Calculations on a (0 1 0) slab of orthorhombic copper titanium germanide (CuTiGe) in Pnma (thickness t = 9.5 Å) with r2SCAN yield a surface energy per unit area of 1.89 J m⁻².
Calculations on monoclinic zirconium tantalum carbide (ZrTaC) in C2/m with PBEsol yield an average volume per atom of 15.0 Å³ per atom.
With r2SCAN, we obtain for Hf substituting for Ti in Zr3Ti3GeSi2 in P31m (1 in 9) a density of states within about 0.4 eV of the Fermi energy of 0.670 states/eV per atom.
With r2SCAN, we obtain for orthorhombic hafnium titanium niobium germanide (HfTiNb2Ge2) in Fmm2 a unit-cell parameter c of 14.56 Å, a density ρ of 8.763 g/cc, a mean distance to the closest neighbouring atom of 2.689 Å and an average distance between Hf and its 5 nearest neighbours of 2.734 Å.
Calculations on a neutral germanium vacancy (site 1 of 4) in monoclinic rhodium nickel germanide (RhNi3Ge4) in Pm (32-atom supercell) with vdW-DF2 yield a density of states within about 0.4 eV of the Fermi energy of 0.420 states/eV per atom.
With r2SCAN, we obtain for a tin dopant on an arsenic site in triclinic AsNbO4 in P-1 (1 in every 6 substituted) a total spin moment ms of the cell of 1 Bohr magnetons and a maximum site-projected spin moment of 0.137 Bohr magnetons.
With PBEsol, we obtain for monoclinic lithium magnesium zirconium selenide (Li2MgZrSe4) in P2/m an effective mass of electrons of 0.32 m₀.
With r2SCAN+rVV10, we obtain for a niobium dopant on a tin site in Ruddlesden–Popper Ba3Sn2O7 (1 in every 4 substituted) (remark: doubtful: it includes the strain energy of another functional's geometry) an energy of substitution of -2.57 eV.